Calculated properties

titanium vanadium oxide Ti₂V₂O₇ (space group P-1) / r²SCAN (remark: without LO-TO splitting) / maximum zone-center phonon frequency (no LO-TO splitting) 741 cm-1
manganese indium molybdenum selenide Mn₂InMo₃Se₈ (space group R-3m) / r²SCAN (remark: without LO-TO splitting) / maximum zone-center phonon frequency (no LO-TO splitting) 237 cm-1
BiCoTeO₆ (space group P-31c) / r2SCAN+U (remark: without LO-TO splitting) / maximum zone-center phonon frequency (no LO-TO splitting) 713 cm-1
chalcopyrite MgSiAs₂ / r2SCAN+rVV10 (remark: without LO-TO splitting) / maximum zone-center phonon frequency (no LO-TO splitting) 396 cm-1
pyrochlore La₂Ti₂O₇ (space group Fd-3m) / HSE06 (remark: without LO-TO splitting) / maximum zone-center phonon frequency (no LO-TO splitting) 733 cm-1
ordered Mg₀.₂₅Cd₀.₇₅S (space group P-43m) / r2SCAN+rVV10 (remark: without LO-TO splitting) / maximum zone-center phonon frequency (no LO-TO splitting) 341 cm-1
Sr₂GeO₄ (space group P2₁/c) / r²SCAN (remark: without LO-TO splitting) / maximum zone-center phonon frequency (no LO-TO splitting) 800 cm-1
zirconium tin oxide Zr₃SnO₈ (space group P-43m) / r²SCAN (remark: without LO-TO splitting) / maximum zone-center phonon frequency (no LO-TO splitting) 726 cm-1
orthorhombic Lu₂Mo₃O₁₂ / HSE06 (remark: without LO-TO splitting) / maximum zone-center phonon frequency (no LO-TO splitting) 1021 cm-1
Ba9Ca3La4Fe8O30 (space group P1) / r2SCAN+U (remark: without LO-TO splitting) / maximum zone-center phonon frequency (no LO-TO splitting) 718 cm-1
V3MoO6 (space group R3) / r2SCAN+U+rVV10 (remark: without LO-TO splitting) / maximum zone-center phonon frequency (no LO-TO splitting) 662 cm-1
KNbO(P₂O₇) (space group P2₁/c) / r²SCAN (remark: without LO-TO splitting) / maximum zone-center phonon frequency (no LO-TO splitting) 1291 cm-1
LaBiO3 (space group R3c) / r2SCANh (remark: without LO-TO splitting) / maximum zone-center phonon frequency (no LO-TO splitting) 566 cm-1
cesium copper oxide CsCuO (space group I4/mmm) / r²SCAN (remark: without LO-TO splitting) / maximum zone-center phonon frequency (no LO-TO splitting) 600 cm-1
AsPO₅ (space group P2₁2₁2₁) / r2SCAN+rVV10 (remark: without LO-TO splitting) / maximum zone-center phonon frequency (no LO-TO splitting) 1178 cm-1
rubidium telluride Rb₂Te₂ (space group Pbam) / HSEsol (remark: without LO-TO splitting) / maximum zone-center phonon frequency (no LO-TO splitting) 176 cm-1
indium titanium oxide In₂Ti₂O₇ (space group C2/m) / r2SCANh (remark: without LO-TO splitting) / maximum zone-center phonon frequency (no LO-TO splitting) 894 cm-1
Sr₃FeSi₂O₈ (space group Pmc2₁) / r2SCAN+U (remark: without LO-TO splitting) / maximum zone-center phonon frequency (no LO-TO splitting) 938 cm-1
MgZnTi2O6 (space group R3) / r2SCANh (remark: without LO-TO splitting) / maximum zone-center phonon frequency (no LO-TO splitting) 724 cm-1
Ga₂TeS₂ (space group I4₁md) / r2SCAN+rVV10 (remark: without LO-TO splitting) / maximum zone-center phonon frequency (no LO-TO splitting) 392 cm-1
erbium gallium sulfide Er₃GaS₆ (space group Cmc2₁) / r²SCAN (remark: without LO-TO splitting) / maximum zone-center phonon frequency (no LO-TO splitting) 378 cm-1
magnesium molybdenum oxide MgMo₂O₇ (space group Pa-3) / r2SCAN+U (remark: without LO-TO splitting) / maximum zone-center phonon frequency (no LO-TO splitting) 1015 cm-1
strontium lanthanum oxide Sr₂La₂O₅ (space group Cmcm) / HSE06 (remark: without LO-TO splitting) / maximum zone-center phonon frequency (no LO-TO splitting) 518 cm-1
CuGePS (space group Pca2₁) / r2SCANh (remark: without LO-TO splitting) / maximum zone-center phonon frequency (no LO-TO splitting) 410 cm-1